DFT results

Ta substituting for Y in Y2Pd6P3 (P31m) (1 in 6) was studied in GGA-PBEsol, where its substitution energy E_sub equals 3.6 eV.
Ti4V3C3N4 (R3m) was studied in GGA-PBEsol, where its formation energy from the elements equals -1.2 eV atom⁻¹.
Within rMS-RPBEl, a two-dimensional crystal of CdI2-type silicon disulfide (1L) is found to have a calculated energy gap of 1.8 eV.
Within GGA-PBEsol, the point defect Y_Sr in strontium palladium antimonide (SrPd6Sb4) (P-6m2) (1 of 6 replaced) is found to have a substitution energy E_sub of 0.0 eV.
the (10-10) thallium nitrite surface (P3121) (15.9 Å thick) was studied in HSE06 (remark: doubtful: the cells may differ in a second way, such as a distortion that only some of them made, so their differences needn't come from the stated change), where its calculated E_g^dir equals 3.299 eV.
The point defect v_Rb^0 in rubidium tellurate (I4/mmm) (relative to the pure elements, supercell of 35 atoms) was studied in HSE06 (remark: doubtful: it includes the strain energy of another functional's geometry), where its formation enthalpy equals 5.0 eV.
The point defect Co_V in A15 V3Pt (Pm-3n) (1 of 24 replaced) was studied in HSE06, where its substitution energy E_sub equals 1.4 eV.
TlO3Cl (R3m) was studied in r²SCAN, where its conduction-band effective mass equals 0.64 m_0.